Formula & System & Theory & Remark & Result \\
\hline
gaseous Mo(NCMe)2 & name: bis(acetonitrile)molybdenum & r2SCAN-D4//ωB97X-D3(BJ) & not checked against measurements & vertical ionization energy 7.51 eV; first adiabatic ionization energy (cation relaxes to a rearranged structure) 5.48 eV; vertical electron affinity 0.79 eV; VDE (anion) 1.93 eV \\
gaseous Fe(CO)3(N2) & name: tricarbonyl(dinitrogen)iron & CCSD(T)//ωB97X-D3(BJ) & not checked against measurements; spin-contaminated & vertical ionization energy 7.80 eV; vertical electron affinity 1.21 eV; EA_ad 1.95 eV; VDE (anion) 2.22 eV \\
gaseous CrOCl4 & name: tetrachlorooxochromium & ωB97M-V//ωB97X-D3(BJ) & not checked against measurements; spin-contaminated & vertical ionization energy 10.85 eV \\
gaseous SiCl3(StBu) & name: (tert-butanethiolato)trichlorosilane & CCSD(T)//ωB97X-D3(BJ) & not checked against measurements & vertical ionization energy 9.50 eV; ionization energy (adiabatic) 9.07 eV; EA (adiabatic, anion made up of loosely associated fragments) 1.06 eV; vertical detachment energy (VDE) of the anion as a loosely bound fragment complex 3.70 eV \\
gaseous Sc(NH2)(OEt)2 & name: amidodiethoxoscandium & r2SCAN-D4//ωB97X-D3(BJ) & not checked against measurements & vertical ionization energy 8.29 eV; ionization energy (adiabatic) 7.98 eV; EA_ad 0.33 eV; VDE (anion) 0.48 eV \\
gaseous AlMe2(CH2tBu) & name: dimethyl(neopentyl)aluminium & CCSD(T)//ωB97X-D3(BJ) & - & vertical ionization energy 9.23 eV; ionization energy (adiabatic) 8.30 eV \\
gaseous YCl2(OSiMe3) & name: dichloro(trimethylsiloxo)yttrium & r2SCAN-D4//ωB97X-D3(BJ) & not checked against measurements & vertical ionization energy 9.41 eV; ionization energy (adiabatic) 8.86 eV; vertical electron affinity 1.16 eV; EA_ad 1.27 eV; VDE (anion) 1.50 eV \\
gaseous Fe(CO)3(NH3) & name: amminetricarbonyliron & CCSD(T)//ωB97X-D3(BJ) & not checked against measurements; spin-contaminated & vertical ionization energy 7.12 eV; vertical electron affinity 0.31 eV; EA_ad 0.82 eV; VDE (anion) 1.22 eV \\